[hybrid DFT (HSE06)] NaBTiO4 [I-4]: theoretical lowest direct band-gap energy E_dir = 5.939 eV
[hybrid DFT (HSE06)] MgCdSe2 [Cm]: ΔEf = -1.1 eV per atom
[SevenNet-l3i5 (machine-learned potential)] Mg2Pd [No. 140]: mean atomic volume = 19 Å3/atom
[hybrid DFT (HSE06)] WV2Si6 [No. 21] (remark: doubtful: it includes the strain energy of another functional's geometry): ΔEf = -0.5 eV per atom